Calculated properties

chlorine solute at the Σ5 (310)[001] coincidence-site-lattice symmetric tilt boundary in bcc molybdenum, solute at the Mo site with the most free volume, 1 atom per 0.78 nm² by DFT-r2SCAN (remark: this method missed its lab check) → segregation energy from a substitutional site in bulk Mo (negative if bound) -1.61 eV